First-principles data

At the r2SCAN ΔSCF on r2SCAN+rVV10 geometries level, a surface Ta atom (bonded to 5 N, and to N of the adsorbate; 0.5 Å below the adsorbate-free surface's top heavy atom; one of 2 alike) beside intact adsorbed Ta(NMe2)5 on TaN(100) (cubic, clean, distorted) (adsorbed at a surface density of 0.65 × 10¹⁴ per cm²) (remark: its lab check passed, but had no case like this; the thin slab distorts; the surface is metastable, as it has a lower form; partly dissociated, with a bond stretched by over 18%; the slab is probably too thin, so it may be 0.4 eV off) shows a Ta 4f7/2 chemical shift referenced to the substrate's own Ta 4f7/2 line of -0.16 eV, an initial-state component of the Ta 4f7/2 binding energy shift with respect to the substrate line of -0.24 eV and a Ta 4f7/2 final-state shift vs. the substrate line of 0.08 eV.